DFT results

When orthorhombic SnGaV3 [Pnma] is calculated with DFT-PBE, the formation energy is 0.06 eV/atom.

We ran DFT-PBEsol on a free-standing 2D crystal of Mn2AsPO6 (remark: not the ground state) and found that its direction-averaged hole mass m_h (harmonic mean) is 1.239 m_e and its largest on-site spin moment is 4.404 μB.